{"formula": "oxygen vacancy (V_O) close to the interface between amorphous HfO2 and amorphous SiO2", "case": "at a depth of 2.7 Å in amorphous HfO2 from interface 1", "xc": "r²SCAN", "remark": "one site in one model; the glass itself may hold the carrier; the same calculation in HSE06 missed its lab check", "transition level above valence band of amorphous HfO2 (+1/0) [eV]": 3.61}
{"formula": "interstitial O near the interface of amorphous HfO2 on amorphous Al2O3", "case": "5.8 Å into the amorphous HfO2 from interface 1, bonded to 3 Hf + 1 O at charge +2, bonded to 4 Hf at charge -2", "xc": "r²SCAN", "remark": "one site in one model; a metastable level in HSE06; the glass itself may hold the carrier; includes a wider rearrangement of the stack; the defect moves or rebonds away from this site; not converged with the cell's size; its depth differs with its charge; the same calculation in HSE06 missed its lab check", "transition level above valence band of amorphous HfO2 (0/-1) [eV]": 0.66, "transition level above valence band of amorphous HfO2 (-1/-2) [eV]": 0.31}